Simulation summary

BLYP run on ordered In₀.₅Al₀.₅N (P3m1) finished: calculated band gap = 1.07 eV; vs measured: In0.5Al0.5N (alloy, wurtzite, P63mc): optical gap 2.56 eV (film, sputtered on sapphire, degenerate n-type 10^20-10^21 cm-3, Burstein-Moss shifted)
PBE+D3(BJ) run on SSeW (P3̄m1), ultrathin sheet, 2-layer finished: electron affinity = 3.39 eV
DFT (PBE) run on As₃GaIn₂, (112̄0) thin film, t_film ≈ 11 Å, surface ∥ parent {110}_cubic, outermost As → P finished: ionization energy = 4.99 eV
DFT (PBEsol) run on beta-Li₃O₄P, nitrogen-on-oxygen substitution (N_O) (site 2 of 3), on 1 of 16 sublattice sites finished: net spin moment of the cell = 0.999 μB, largest spin moment on one atom = 0.517 μB
optB88-vdW run on TaW₅(100) surface (P2/m), slab thickness = 10.9 Å finished: density of states within about 0.2 eV of the Fermi level = 0.768 states/eV per atom
SevenNet-l3i5 (machine-learned potential) run on Ge₂N₄Sn (P2₁/m) (remark: without LO-TO splitting) finished: highest zone-center phonon = 838 cm⁻¹
rev-vdW-DF2 run on Ge2NBr (Pmn21), sheet, 2 layers (remark: doubtful) finished: hole mass (harmonic mean over directions) = 0.761 m_e
RPBE run on CdO (Fm-3m), (001) surface, 9.4 Å film finished: density of states within about 0.2 eV of the Fermi level = 0.060 states/eV per atom
DFT (PBE) run on NbO₄Y (P2/c), nitrogen-on-oxygen substitution (N_O) (4-fold site), doped with 12.5% nitrogen finished: net spin moment of the cell = 1 μB, largest spin moment on one atom = 0.424 μB
DFT (PBE) run on Ge₅SiTa₃ (C2) finished: volume = 16.1 Å³ per atom
DFT (PBE) run on CoGa3 (P42/mnm), (100) surface, 15.7 Å film finished: mean distance to the nearest neighbour = 2.377 Å, distance between the film's outermost nuclei = 14.66 Å, shortest distance between two atoms = 2.309 Å
DFT (r2SCAN) run on LiZr(100) surface (P4/nmm), slab thickness = 7.5 Å finished: work function = 3.03 eV
DFT (PBE) run on δ′-NTi₂(001) surface, slab thickness = 4.4 Å finished: work function = 3.31 eV
PBE+D3(BJ) run on Bi₂Cl₂IP (Pmn2₁) finished: formation energy = -0.60 eV per atom
DFT-LDA run on NiAs-type CrSb(112̄0) surface, slab thickness = 3.9 Å finished: magnetic moment = 1.50 μB per atom
DFT-LDA run on wurtzite InN (P63mc), (10-10) surface, 12.3 Å film finished: ionization energy = 5.34 eV
DFT (r2SCAN) run on TiTaAl4 (Amm2), neutral Al vacancy (site 2 of 4), 36-atom cell finished: density of states within about 0.4 eV of the Fermi level = 0.409 states/eV per atom
MACE-MPA-0 (machine-learned potential) run on Ge₂LaO₇Y (C2) finished: volume = 15.2 Å³ per atom
PBEsol+D3(BJ) run on ordered GaSe₀.₅S₀.₅ (P6̄m2), neutral gallium-site vacancy (V_Ga) (next to 1 Ga and 3 S), relative to the pure elements, supercell of 32 atoms (remark: doubtful: it includes the strain energy of another functional's geometry) finished: formation energy = 3.42 eV
PET-MAD-S 1.6 (machine-learned potential) run on GeSb₂SeTe₃, iodine-on-selenium substitution (I_Se) in a sheet, on 1 of 4 sublattice sites finished: substitution energy = -0.51 eV
DFT (PBEsol) run on ordered GeTe₀.₇₅S₀.₂₅, ultrathin sheet finished: ionization energy = 4.43 eV
rVV10 run on Mo₃PtSe₄Te₄ (Pm) finished: volume = 24.3 Å³ per atom
PET-MAD-S 1.6 (machine-learned potential) run on orthorhombic PdSe₂, neutral selenium-site vacancy (V_Se), Se-rich limit, 24-atom supercell (remark: doubtful: it includes the strain energy of another functional's geometry) finished: formation energy = 1.40 eV
Stillinger-Weber (force field) run on ordered Cd₀.₅Hg₀.₂₅Zn₀.₂₅S₀.₅Se₀.₅ (Aem2) finished: transverse speed of sound in a polycrystal = 2.311 km/s, elastic Debye temperature = 262.4 K
optB86b-vdW run on RuSeTe (Pmn2₁) (remark: doubtful: it includes the strain energy of another functional's geometry) finished: formation energy = -0.33 eV per atom
DFT (PBE) run on HfNbCN (P-6m2), (11-20) surface, 5.6 Å film finished: density of states within about 0.2 eV of the Fermi level = 0.363 states/eV per atom
MACE-MPA-0 (machine-learned potential) run on BaPbTiSnO6 (Pm) finished: volume = 13.9 Å³ per atom
DFT (PBEsol) run on CoFe, (110) thin film, around 10 angstroms thick, outermost iron swapped out for hafnium finished: mean distance to the nearest neighbour = 2.404 Å, height between the outermost atoms = 8.799 Å, distance from a replaced site to the nearest atom of the rest of the film = 2.489 Å
DFT-LDA run on ordered Ge₁.₅Si₁.₅N₄ (Imm2), indium-on-silicon substitution (In_Si) (4-fold site), on 1 of 6 sublattice sites (remark: doubtful) finished: net spin moment of the cell = 0.000 μB, largest spin moment on one atom = 0.000 μB
r2SCAN+D3(BJ) run on Bi₃Br₄S₄Sb (Pm) (remark: doubtful: it includes the strain energy of another functional's geometry) finished: energy of mixing from SbSBr and BiSBr in the Pnma structure = 0.51 meV/atom
DFT (PBE) run on AgCdCu (Cmcm) finished: density = 9.026 g/cm³, mean distance to the nearest neighbour = 2.705 Å, lattice constant a = 5.593 Å, lattice constant b = 9.086 Å, lattice constant c = 8.220 Å, mean distance from Cu to its 6 nearest neighbours = 2.610 Å
DFT (PBEsol) run on BeS₃Zn₂(112̄0) surface (P3m1), slab thickness = 5.5 Å finished: electron affinity = 3.91 eV